compound; space group; case; functional; remark; result
the aqueous cleavage of the Si-O bond of Si(OH)3-OGe(OH)3 (a cluster model of SiGe's oxide) by HF with HCl; -; 3 further explicit waters, etchant at 1 mol/L, its parts already together, associative path; ωB97M-V/SMD//B3LYP-D4; this method missed its lab check; electronic energy of the product complex relative to the separated reactants -88.6 kJ/mol
silicon carbodiimide nitride (Si₂CN₄); Aea2; Au atom occupying a Si lattice site, μ_Au = 0 eV and μ_Si = -2.98 eV, referenced to the elements; r²SCAN with HSE06 band edges; "the host itself is unstable; the chemical potentials are unsure; not converged with the cell's size; an unsure finite-size correction; not checked against measurements"; "formation energy with Fermi level at valence band top (charge +3) 4.96 eV; formation energy with Fermi level at valence band top (charge -3) 14.89 eV"
Ge₄SSe₃; P1̄; Co atom occupying a Ge lattice site, ordered alloy, Wyckoff position 2i with 1 S and 2 Se neighbors at an average distance of 2.53 Å; r²SCAN+rVV10 with HSE06 band edges; "such peaks were too low in GaN; this method missed its lab check on levels"; emission peak if radiative (electron capture at charge 0) 0.65 eV
Si(110):H (one H per top Si atom) plus 3.2 nm⁻² of extra H; -; recoil ejection of H from the surface, outermost H coordinated to 1 Si of the surface, kicked straight out along the normal, lateral cell area 1.25 nm², 0 K; r2SCAN; Bader's method divides the host's own bonds unreliably; mean Bader charge of the Si bonded to it (before the kick) 1.93 e